First-principles data

Q: What does DD-RSH-CAM give for interstitial Na (Na_i) in WO3 (tungsten trioxide) (P2_1/c, #14)?
A: The distance from the Na atom to its nearest neighbour, O (charge +1) is 2.39 Å and the distance from the Na atom to its nearest neighbour, O (charge 0) is 2.39 Å.

Q: What does r2SCAN give for interstitial Na in cubic SrTiO3 (Pm-3m)?
A: The distance from the Na atom to its nearest neighbour, O (charge +1) is 2.07 Å.

Task: estimate the HSE06 result for interstitial Na (Na_i) in cuprite (cuprous oxide) (remark: this charge state isn't settled).
Answer: distance from the Na atom to its nearest neighbour, O (charge -1) 2.24 Å

Task: estimate the HSE06 result for Na at the Y position (Na_Y) in cubic yttrium oxide (Ia-3, #206) (at the 8a Wyckoff position with 6 O nearest neighbours, average distance 2.28 Å) (remark: this charge state isn't settled).
Answer: distance from the Na atom to its nearest neighbour, O (charge +4) 2.15 Å, displacement of the Na atom from the lattice site (charge +4) 0.70 Å, distance from the Na atom to its nearest neighbour, O (charge +2) 2.27 Å, displacement of the Na atom from the lattice site (charge +2) 0.34 Å, distance from the Na atom to its nearest neighbour, O (charge +1) 2.23 Å and displacement of the Na atom from the lattice site (charge +1) 0.56 Å

Task: estimate the HSE06 result for interstitial Na in Dy2O3 (Ia-3) (remark: this charge state isn't settled).
Answer: distance from the Na atom to its nearest neighbour, O (charge +1) 2.30 Å and distance from the Na atom to its nearest neighbour, O (charge -1) 2.29 Å

Q: What does DD-RSH-CAM give for interstitial Na (Na_i) in c-indium oxide?
A: The distance from the Na atom to its nearest neighbour, O (charge +1) is 2.27 Å.

Q: What does DD-RSH-CAM give for Na at the Zr position (Na_Zr) in ZrO2 (zirconia) (Pca2_1, #29) (remark: this charge state isn't settled)?
A: The distance from the Na atom to its nearest neighbour, O (charge +1) is 2.17 Å, the displacement of the Na atom from the lattice site (charge +1) is 0.36 Å, the distance from the Na atom to its nearest neighbour, O (charge 0) is 2.08 Å, the displacement of the Na atom from the lattice site (charge 0) is 0.31 Å, the distance from the Na atom to its nearest neighbour, O (charge -1) is 2.07 Å and the displacement of the Na atom from the lattice site (charge -1) is 0.24 Å.

Task: estimate the HSE06 result for Na at the Ce position (Na_Ce) in cubic ceria.
Answer: distance from the Na atom to its nearest neighbour, O (charge +1) 2.18 Å, displacement of the Na atom from the lattice site (charge +1) 0.56 Å, distance from the Na atom to its nearest neighbour, O (charge 0) 2.26 Å, displacement of the Na atom from the lattice site (charge 0) 0.38 Å, distance from the Na atom to its nearest neighbour, O (charge -3) 2.51 Å and displacement of the Na atom from the lattice site (charge -3) 0.00 Å

Q: What does HSE06 give for Na at the Ge position (Na_Ge) in alpha-quartz germanium dioxide (P3_121, #152) (remark: this charge state isn't settled)?
A: The distance from the Na atom to its nearest neighbour, O (charge +3) is 2.19 Å, the displacement of the Na atom from the lattice site (charge +3) is 2.14 Å, the distance from the Na atom to its nearest neighbour, O (charge +2) is 2.15 Å, the displacement of the Na atom from the lattice site (charge +2) is 1.96 Å, the distance from the Na atom to its nearest neighbour, O (charge -1) is 2.33 Å and the displacement of the Na atom from the lattice site (charge -1) is 1.27 Å.

Task: estimate the r2SCAN result for Na at the Li position (Na_Li) in ferroelectric lithium tantalate (remark: this charge state isn't settled).
Answer: distance from the Na atom to its nearest neighbour, O (charge +4) 2.14 Å, displacement of the Na atom from the lattice site (charge +4) 1.18 Å, distance from the Na atom to its nearest neighbour, O (charge +3) 2.12 Å, displacement of the Na atom from the lattice site (charge +3) 0.87 Å, distance from the Na atom to its nearest neighbour, O (charge +1) 2.14 Å and displacement of the Na atom from the lattice site (charge +1) 0.17 Å

Task: estimate the DD-RSH-CAM result for Na at the Zr position (Na_Zr) in PbZrO3 (lead zirconate) (Pbam, #55) (remark: this charge state isn't settled).
Answer: distance from the Na atom to its nearest neighbour, O (charge -1) 2.28 Å, displacement of the Na atom from the lattice site (charge -1) 0.26 Å, distance from the Na atom to its nearest neighbour, O (charge -3) 2.19 Å and displacement of the Na atom from the lattice site (charge -3) 0.12 Å

Q: What does DD-RSH-CAM give for interstitial Na (Na_i) in zircon-type ZrSiO4 (remark: this charge state isn't settled)?
A: The distance from the Na atom to its nearest neighbour, O (charge -1) is 2.03 Å.

Q: What does DD-RSH-CAM give for Na at the Hf position (Na_Hf) in HfO2 (hafnium oxide) (Pca2_1, #29)?
A: The distance from the Na atom to its nearest neighbour, O (charge -3) is 2.18 Å and the displacement of the Na atom from the lattice site (charge -3) is 0.07 Å.